Calculated properties

At the r²SCAN ΔSCF on r²SCAN+rVV10 geometries level, a B atom (in BH3; bonded to 3 H, and to C and Si of the surface) of reacted BH3 (turned into CH6B (with CH3 from the slab, on Si)) on α-cristobalite SiO2(101) with 2.4 OSiMe3 and 2.4 OH per nm² (coverage 0.61 per nm²) (remark: not checked against measurements; one of several forms of this termination; other products may be lower) shows a core-level B 1s binding-energy shift (relative to B bonded to 3 H in gaseous BH3) of -3.75 eV, an initial-state part of the B 1s shift (relative to B bonded to 3 H in gaseous BH3) of -1.15 eV and a final-state (screening) part of the B 1s shift (relative to B bonded to 3 H in gaseous BH3) of -2.60 eV. At the PBEsol ΔSCF on r²SCAN+rVV10 geometries level, a B atom (bonded to 3 H, and to O of the surface) of intact adsorbed BH3 on hydroxylated (1̄11) surface of monoclinic HfO₂ with 2.3 terminal and 2.3 bridging OH groups per nm² (adsorbed at a surface density of 0.76 × 10¹⁴ per cm²) (remark: not checked against measurements) shows a core-level B 1s binding-energy shift (relative to B bonded to 3 H in gaseous BH3) of -3.42 eV. At the r²SCAN ΔSCF level, the N-N pair (N_B–N_B) in hexagonal BN (at the measured lattice, charge 0, atom: B with 3 N at 1.44 to 1.49 Å, 2.5 Å from the defect) (remark: such values missed their lab check, which had only other elements) shows a core-level B 1s binding-energy shift (relative to the perfect crystal) of 0.31 eV, an initial-state part of the B 1s shift (relative to the perfect crystal) of 0.47 eV and a final-state (screening) part of the B 1s shift (relative to the perfect crystal) of -0.16 eV. At the PBEsol ΔSCF on r²SCAN+rVV10 geometries level, a B atom (in B2H6; bonded to 4 H) of reacted B2H6 (rearranged) on (0001) face of hexagonal-phase La₂O₃ after hydroxylation, with OH at an areal density of 10.0 nm⁻² (adsorbed at a surface density of 0.83 × 10¹⁴ per cm²) (remark: not checked against measurements; one of several forms of this termination; the surface is metastable, as it has a lower form; other products may be lower; a little less sure, as it converged slowly) shows a core-level B 1s binding-energy shift (relative to B bonded to 4 H and B in gaseous B2H6) of -4.75 eV. According to PBEsol ΔSCF on r²SCAN+rVV10 geometries, a B atom (bonded to 4 H, and to Si of the surface) of intact adsorbed BH3 on Si(111), with one H on each top Si atom (coverage 0.87 per nm²) (remark: not checked against measurements) has a core-level B 1s binding-energy shift (relative to B bonded to 3 H in gaseous BH3) of -5.08 eV.